rhombohedral Fe9LaV2 in #166 | r2SCAN | elastic constant C11: 198 GPa | elastic constant C12: 87.7 GPa | elastic constant C13: 76.4 GPa | elastic constant C33: 262 GPa | elastic constant C44: 69.1 GPa | elastic constant C14: 11.7 GPa
cubic Cu4MgSr in #216 | r2SCAN | elastic constant C11: 102 GPa | elastic constant C12: 59.9 GPa | elastic constant C44: 21.2 GPa
monoclinic GeSc6Se5 in #12 | r2SCAN | elastic constant C11: 146 GPa | elastic constant C12: 45.7 GPa | elastic constant C13: 58.4 GPa | elastic constant C22: 146 GPa | elastic constant C23: 60.1 GPa | elastic constant C33: 132 GPa
W4B3 in C2/m | r2SCAN | elastic constant C46: 30.5 GPa
triclinic C24H22Cl2N4O6 in #2 | r2SCAN+rVV10 | elastic constant C11: 20.4 GPa | elastic constant C12: 15.0 GPa | elastic constant C13: 12.3 GPa | elastic constant C22: 28.1 GPa | elastic constant C23: 15.8 GPa | elastic constant C33: 29.6 GPa
orthorhombic SeSi2 in #63 | r2SCAN+rVV10 | elastic constant C11: 132 GPa | elastic constant C12: 12.7 GPa | elastic constant C13: 9.2 GPa | elastic constant C22: 39.6 GPa | elastic constant C23: 23.7 GPa | elastic constant C33: 160 GPa
triclinic C7H8CuIN2O in #2 | r2SCAN+rVV10 | elastic constant C45: 0.1 GPa | elastic constant C46: -0.9 GPa | elastic constant C56: 1.3 GPa
rhombohedral BaCa2Mg2Sn2 in #166 | r2SCAN | elastic constant C11: 71.1 GPa | elastic constant C12: 14.9 GPa | elastic constant C13: 17.6 GPa | elastic constant C33: 55.5 GPa | elastic constant C44: 24.5 GPa | elastic constant C14: 6.0 GPa
triclinic B4BaO12V3 in #1 | r2SCAN+U | elastic constant C45: 9.7 GPa | elastic constant C46: -2.2 GPa | elastic constant C56: -6.7 GPa
monoclinic CaF7V in #11 | r2SCAN | elastic constant C46: -4.5 GPa
monoclinic MoO4VZn in #15 | r2SCAN+U | elastic constant C44: 52.3 GPa | elastic constant C55: 55.1 GPa | elastic constant C66: 76.5 GPa | elastic constant C15: 6.9 GPa | elastic constant C25: -3.4 GPa | elastic constant C35: 10.0 GPa
monoclinic BaBi6Y5 in #12 | r2SCAN+rVV10 | elastic constant C44: 42.8 GPa | elastic constant C55: 42.1 GPa | elastic constant C66: 29.0 GPa | elastic constant C15: -18.7 GPa | elastic constant C25: 19.4 GPa | elastic constant C35: -0.1 GPa
monoclinic Ag2CaF8Ga in #10 | r2SCAN | elastic constant C44: 9.4 GPa | elastic constant C55: 30.9 GPa | elastic constant C66: 14.7 GPa | elastic constant C15: -13.3 GPa | elastic constant C25: 0.9 GPa | elastic constant C35: 0.3 GPa
tetragonal CoNi3P4Y2 in #115 | r2SCAN | elastic constant C11: 231 GPa | elastic constant C12: 101 GPa | elastic constant C13: 114 GPa | elastic constant C33: 258 GPa | elastic constant C44: 94.6 GPa | elastic constant C66: 72.6 GPa
monoclinic AsIrLa4S2 in #10 | r2SCAN+rVV10 | elastic constant C46: 1.3 GPa
trigonal CuIr2 in #164 | r2SCAN | elastic constant C11: 573 GPa | elastic constant C12: 181 GPa | elastic constant C13: 161 GPa | elastic constant C33: 482 GPa | elastic constant C44: 105 GPa | elastic constant C14: -34.9 GPa
monoclinic ordered ZnGa0.5Al0.5 in #12 | r2SCAN | elastic constant C11: 102 GPa | elastic constant C12: 86.9 GPa | elastic constant C13: 69.1 GPa | elastic constant C22: 105 GPa | elastic constant C23: 49.4 GPa | elastic constant C33: 130 GPa
monoclinic CrMnO6Sc2 in #14 | r2SCAN+U | elastic constant C46: -0.9 GPa
triclinic CaMn2O12Si4 in #1 | r2SCAN+U | elastic constant C24: 20.4 GPa | elastic constant C25: 2.9 GPa | elastic constant C26: 11.0 GPa | elastic constant C34: 30.3 GPa | elastic constant C35: 7.4 GPa | elastic constant C36: 2.3 GPa
triclinic C26H32N2O8 in #2 | r2SCAN+rVV10 | elastic constant C44: 11.3 GPa | elastic constant C55: 8.0 GPa | elastic constant C66: 10.1 GPa | elastic constant C14: -3.3 GPa | elastic constant C15: 2.5 GPa | elastic constant C16: -3.3 GPa
tetragonal GaLaRh2Si in #107 | r2SCAN | elastic constant C11: 222 GPa | elastic constant C12: 103 GPa | elastic constant C13: 79.1 GPa | elastic constant C33: 157 GPa | elastic constant C44: 75.2 GPa | elastic constant C66: 95.7 GPa
Cu2AsPO7 in Cm | r2SCAN | elastic constant C44: 75.6 GPa | elastic constant C55: 60.9 GPa | elastic constant C66: 28.1 GPa | elastic constant C15: 17.5 GPa | elastic constant C25: 33.2 GPa | elastic constant C35: 57.8 GPa
W3RhB3 in Cmcm | r2SCAN | elastic constant C11: 546 GPa | elastic constant C12: 264 GPa | elastic constant C13: 253 GPa | elastic constant C22: 526 GPa | elastic constant C23: 235 GPa | elastic constant C33: 527 GPa
Ca2Y3S6 in C2/m | r2SCAN | elastic constant C11: 121 GPa | elastic constant C12: 32.0 GPa | elastic constant C13: 36.6 GPa | elastic constant C22: 123 GPa | elastic constant C23: 37.1 GPa | elastic constant C33: 97.8 GPa